Calculated properties

Q: What does DFT-LDA give for (Sc, H) co-doped rutile TiO2 (2 Ti-site Sc and 2 interstitial H in 8 f.u.) (most stable configuration found, cell and ions fully relaxed, P1 symmetry, ideal rutile axes (a ≤ b)) (remark: the same calculation in PBEsol on the r2SCAN+rVV10 structure missed its lab check)?
A: The optical dielectric constant along the a axis is 6.03, the relative permittivity at optical frequencies for E ∥ b is 6.05 and the high-frequency dielectric constant along c is 6.75.

Task: estimate the optB88-vdW//r2SCAN+rVV10 result for RuO4 adsorbed on a full inhibitor layer of butyltrihydroxysilane (bound by Si(nBu)(OH)3 + H* → SiC4H11O2* + H2O; 2.8 per nm²), less one molecule per cell, on amorphous SiO2 surface with an OH density of 4.1 nm⁻² (1.45 nm² of surface per supercell) (remark: not checked against measurements; one patch of a glass that a learned potential made; the slab has a lower form).
Answer: molecular E_ads, negative for exothermic adsorption -0.74 eV

Task: estimate the ωB97X-D3(BJ) result for gaseous GeMe2Cl2⁻ (doublet, anion of: dichlorodimethylgermane).
Answer: Ge Hirshfeld charge 0.20 e, q_Hirshfeld per Me ligand -0.18 e, per-atom Cl Hirshfeld charge -0.42 e, integrated spin density on the Ge atom (Hirshfeld partitioning) 0.56, Hirshfeld spin population per CH3 ligand 0.07 and Hirshfeld atomic spin population of each Cl 0.15

Task: estimate the r2SCAN meta-GGA result for an O atom (neighbours Ga at 1.83 Å (which has 4 O), Zn at 1.93 Å (4 O), Zn at 1.95 Å (4 O); H at 2.14 Å; 2.14 Å from the defect) at interstitial H (charge 0; as H on metal; nearest metals Zn at 1.8 Å, In at 2.4 Å, Zn at 2.5 Å, In at 2.9 Å and Ga at 3.2 Å) in underdense amorphous InGaZnO4 of density 5.53 g/cm³ (remark: a learned potential made the glass; this form is never the stable one in HSE06).
Answer: ¹⁷O Fermi contact term -81.0 MHz, smallest-magnitude principal value of the ¹⁷O hyperfine tensor -48.0 MHz, intermediate-magnitude principal component of the oxygen-17 hyperfine interaction -49.0 MHz and principal ¹⁷O hyperfine coupling constant of largest magnitude -145 MHz

Task: estimate the harmonic transition-state theory on RPBE//rev-vdW-DF2 result for the reaction CH3CHC(O)CCHC* + O* → CH2CHC(O)CCHC* + OH* on Mo(110).
Answer: log10 of the forward rate constant in s⁻¹ at 200 °C, per site at unit coverages -1.5, log10 of the forward rate constant in s⁻¹ at 300 °C, per site at unit coverages 1.0, log10 of the forward rate constant in s⁻¹ at 400 °C, per site at unit coverages 2.7 and lg(k_rev/s⁻¹) at 300 °C, site-normalised, unit coverages 7.9

Task: estimate the r2SCAN ΔSCF on r2SCAN+rVV10 geometries result for a C atom (in C2H6N; bonded to 3 H and N; one of 2 alike) of the adsorbed product of the step HfCp(NMe2)3 → Hf(C5H5)(NMe2)2* + NMe2* on bare TiN(100) (coverage 0.86 per nm²) (remark: its lab check passed, but had no case like this; the program warned about the relaxation's electronic state; the product may have lower forms; the hole is probably overscreened in this small cell).
Answer: C 1s core-level binding energy (CLBE, Fermi-level reference, aligned to one measured peak) 286.24 eV

Q: What does r2SCAN with semicore states give for an O atom (bonded to 3 In and 1 Zn at 2.14 to 2.22 Å) in amorphous In-Zn oxide (In:Zn = 5:1) (defect-free, quenched sample 2) (remark: such values missed their lab check; a learned potential made the glass)?
A: The nuclear quadrupole coupling constant C_Q of ¹⁷O is 1.83 MHz.

Task: estimate the HISS result for Ru on Ga's site in zinc-blende GaP (space group F-43m) (net spin 0 μB at charge +1 and 1 μB at charge 0) (remark: such values missed their lab check).
Answer: Eem for electron capture at q = +1 (vertical, if radiative) 1.42 eV, vertical absorption energy for exciting an electron from the defect at charge 0 to the conduction band 1.88 eV, vertical emission energy for radiative hole capture at charge state 0 0.66 eV and vertical photoionisation energy for hole release from charge state +1 1.12 eV